First-principles data

Compound; Space group; Case; Functional; Remark; Lateral strain ε_lat parallel to [01-10] at 5% axial extension [%]; Lateral strain ε_lat parallel to [01-10] at 7.5% axial extension [%]; Lateral strain ε_lat parallel to [01-10] at 10% axial extension [%]; Lateral strain ε_lat parallel to [01-10] at 12.5% axial extension [%]; Lateral strain ε_lat parallel to [01-10] at 15% axial extension [%]; Lateral strain ε_lat parallel to [01-10] at 17.5% axial extension [%]
GeTe; R3m, no. 160; polar rhombohedral structure, in tension along [2-1-10], other stresses relaxed; r²SCAN; past the first instability in r2SCAN; -1.2; -1.8; -2.5; -3.3; -4.5; -6.1